Calculated properties

When W3Cr (space group Pm-3n) is calculated with M06-SX (remark: doubtful), the density of states within about 0.2 eV of the Fermi level is 0.115 states/eV per atom. When Ge1 S4 Sb2 (space group R-3m, No. 166) is calculated with r2SCAN+rVV10 (remark: without LO-TO splitting), the highest zone-center phonon frequency is 294 cm-1. We ran PET-OMat-S (machine-learned potential) on NbV3Ni2 (space group Fmm2) and found that its volume is 13.7 Å³/atom. We ran DFT (PBEsol) on alpha-NaFeO2-type SrHfN2 and found that its formation energy is -1.55 eV/atom. When Al1 Ir1 V6 (space group Pm-3, No. 200) is calculated with DFT (r2SCAN), the density is 8.080 g/cm³, the mean distance to the nearest neighbour is 2.432 Å, the lattice constant a is 4.760 Å and the mean distance from the V site to its 14 nearest neighbours is 2.766 Å. When Cd1 Cu2 Mg3 (space group P4/mmm, No. 123) is calculated with PET-OMAD-S (machine-learned potential), the formation energy is -0.09 eV/atom. When Pb3CdSnS5 (space group R3m) is calculated with DFT (r2SCAN), the formation energy is -0.63 eV/atom. When Cs1 K1 Te1 (space group F-43m, No. 216) is calculated with mBEEF (remark: doubtful), the hole mass (harmonic mean over directions) is 2.557 m_e.